Within r2SCAN+rVV10, the Pm-3m ScAl3 (111)/Fm-3m CdF2 (111) interface (remark: this method failed a lab check: work of separation) is found to have a W_sep of 1.23 J/m².

Within r2SCAN+rVV10, the P4/mmm K2PdCl4 (111)/P4/mmm K2PtCl4 (111) interface is found to have a W_sep of 0.460 J/m², a shortest distance across the interface of 3.18 angstrom and an interface dipole barrier of 0.131 eV.